DFT results

## orthorhombic WV (Cmmm, No. 65)
DFT-r2SCAN results
lattice constant a: 3.090 Å
lattice constant b: 4.430 Å
lattice constant c: 4.266 Å
density: 13.35 g/cm³
mean distance to the nearest neighbour: 2.634 Å
mean distance from W to its 8 nearest neighbours: 2.667 Å

## TiSnTe4 (P3m1), +0.75% biaxial strain in the (0001) plane
r²SCAN+rVV10 results
lattice constant a: 4.002 Å
lattice constant c: 13.24 Å
density: 6.120 g/cm³
mean distance to the nearest neighbour: 2.864 Å
shortest distance from Te to its first shell of neighbours: 2.807 Å
longest distance from Te to its first shell of neighbours: 2.923 Å